Computed values

We ran GGA-PBEsol on CdSnS<sub>2</sub> (space group P4mm, #99) (remark: doubtful) and found that its average DOS within approximately ±0.2 eV of the Fermi level is 0.134 states/eV per atom.
We ran GGA-PBEsol on PdCd (space group P-6m2, #187) and found that its average DOS within approximately ±0.2 eV of the Fermi level is 0.405 states/eV per atom and its Fermi-surface average of v<sub>F</sub> is 7.913 10⁵ m/s.
We ran GGA-PBE on L12 Pt<sub>3</sub>Mn (space group Pm-3m, #221) and found that its average DOS within approximately ±0.2 eV of the Fermi level is 0.811 states/eV per atom, its spin polarization near the Fermi level is 21.62 %, its G<sub>Hill</sub> is 92.00 GPa, its Hill Young's modulus E<sub>H</sub> is 241.8 GPa, its single-crystal elastic constant C11 is 304.8 GPa and its single-crystal elastic constant C12 is 173.1 GPa.
We ran revPBE on an ultrathin sheet of vanadium disulfide (VS<sub>2</sub>) and found that its average DOS within approximately ±0.2 eV of the Fermi level is 0.828 states/eV per atom.
When CdIn<sub>2</sub>GeO<sub>6</sub> (space group P-6m2, #187) (7.5 GPa) is calculated with r2SCAN meta-GGA, the average DOS within approximately ±0.2 eV of the Fermi level is 0.072 states/eV per atom.
We ran DFT-LDA on TaV<sub>2</sub>N<sub>3</sub> (space group P-6m2, #187) (remark: doubtful) and found that its average DOS within approximately ±0.2 eV of the Fermi level is 0.139 states/eV per atom.
When CeZrNi<sub>4</sub> (space group F-43m, #216) (uniaxial strain ∥ [111]: +3%) is calculated with DFT-LDA, the average DOS within approximately ±0.2 eV of the Fermi level is 1.506 states/eV per atom, the energy difference ΔE with respect to the unstrained lattice is 6.759 meV per atom and the tension-positive uniaxial stress is 5.268 GPa.
We ran GGA-PBEsol on an ultrathin sheet of Fe<sub>2</sub>PCl (uniaxial strain of +1% parallel to the shortest primitive vector, no Poisson relaxation) and found that its average DOS within approximately ±0.2 eV of the Fermi level is 0.769 states/eV per atom, its spin polarization near the Fermi level is -9.38 %, its largest single-site spin moment (m<sub>max</sub>) is 2.097 μB, its energy difference ΔE with respect to the unstrained lattice is -0.217 meV per atom and its σ<sub>2D</sub> (uniaxial, tensile positive) is 0.129 N/m.
We ran RPBE on ScTaNb<sub>2</sub>Mn<sub>2</sub> (space group Imm2, #44) and found that its average DOS within approximately ±0.2 eV of the Fermi level is 0.715 states/eV per atom.
We ran GGA-PBE on manganese aluminum (MnAl) (space group Pm-3m, #221) and found that its average DOS within approximately ±0.2 eV of the Fermi level is 1.000 states/eV per atom, its Fermi-surface average of v<sub>F</sub> is 2.603 10⁵ m/s, its spin polarization near the Fermi level is -81.16 %, its largest single-site spin moment (m<sub>max</sub>) is 1.866 μB, its ħω_p (directional average) is 4.608 eV and its ρ<sub>0λ</sub> averaged over transport directions is 8.479 10⁻¹⁶ Ω m². Experimentally, MnAl (τ, P4/mmm) has an ordered moment of 1.94 μB (for Mn).
When CoPd (space group R-3m, #166) (ε = +2.25% along [0001], all other strain components zero) is calculated with GGA-PBE, the average DOS within approximately ±0.2 eV of the Fermi level is 1.194 states/eV per atom, the Fermi-surface average of v<sub>F</sub> is 3.362 10⁵ m/s, the spin polarization near the Fermi level is -74.91 %, the largest single-site spin moment (m<sub>max</sub>) is 1.941 μB, the energy difference ΔE with respect to the unstrained lattice is 6.555 meV per atom and the tension-positive uniaxial stress is 6.851 GPa. As measured, unstrained CoPd (phase not stated) has an ordered moment of 2 μB (for Co, neutron diffraction).
When TaVCo6 (space group P-6m2) (at 12 GPa) is calculated with MS2, the average DOS within approximately ±0.2 eV of the Fermi level is 0.667 states/eV per atom.
We ran r2SCAN meta-GGA on shandite Ni<sub>3</sub>Sn<sub>2</sub>S<sub>2</sub> and found that its average DOS within approximately ±0.2 eV of the Fermi level is 0.431 states/eV per atom.
We ran PBE+D3 on copper indium telluride (CuInTe<sub>2</sub>) (space group P4/mmm, #123) and found that its average DOS within approximately ±0.2 eV of the Fermi level is 0.489 states/eV per atom, its Fermi-surface average of v<sub>F</sub> is 7.391 10⁵ m/s and its ΔE (vs. I-42d phase) is 204.6 meV per atom.
When A15 Mo<sub>3</sub>Pt (biaxially strained by +2% in the (111) plane) is calculated with GGA-PBEsol (remark: doubtful: the average over energy may be far from the value at the Fermi level itself, and can even change the other way), the average DOS within approximately ±0.2 eV of the Fermi level is 1.063 states/eV per atom.
We ran optB88-vdW on La<sub>3</sub>Al (space group Pm-3m, #221) (remark: doubtful) and found that its average DOS within approximately ±0.2 eV of the Fermi level is 1.273 states/eV per atom and its Fermi-surface average of v<sub>F</sub> is 3.117 10⁵ m/s.